First-principles data

According to r²SCAN on an unrelaxed geometry taken from a crystal, gaseous Ti(C10H18N2P)3 (C10H18N2P has SMILES CC(C)(C)c1n[n-]c(C(C)(C)C)p1) (from the crystal with space group P-1, 2 formula units per primitive cell, an ordered model of a disordered crystal) has an energy of the S = 3/2 state relative to the S = 1/2 state of 310 kJ/mol.